[r2SCAN] orthorhombic nickel(II) fluoride (Cmmm, orthorhombic), Al(Ni), 1-in-8 replacement: substitution energy E_sub = -3.55 eV
[HSEsol] Pb3S2I2, (110) film, about 12 Å thick (on the ordered crystal's own axes), with Ge for the outermost Pb: ionization potential (IP) = 6.16 eV